RuCo2NiSi8 (P4/mmm), +2% biaxial strain in the (001) plane
functional: GFN1-xTB (tight binding)
V/N: 14.7 Å3/atom